Calculated properties

rutile GeO2 [P42/mnm], Hf on Ge's site, neutral | r2SCAN | smallest eigenvalue of the on-site force-constant matrix of Hf: 19.4 eV/Å² | on-site IFC of Hf (intermediate axis): 29.1 eV/Å² | Hf self-force constant along the stiffest principal axis: 38.9 eV/Å²
NH2/NH-terminated amorphous Si3N4 (4.3 NH2/nm², 4.3 NH/nm²), tetrakis(dimethylamido)hafnium adsorbed on a full inhibitor layer of hexafluoroacetylacetone (enol) (bound by Hhfac + NH2* → C5HO2F6* + NH3; 1.7 per nm²), less one molecule per cell,, 1.16 nm² cell | r2SCAN+rVV10 (remark: one patch of a glass that a learned potential made; the slab has a lower form) | nearest-neighbor distance from the molecule's N to surface H: 2.12 Å | Δz of the precursor's Hf from the undisturbed layer's top heavy atom, positive above it: 0.1 Å | total Bader charge of the adsorbed molecule: 0.06 e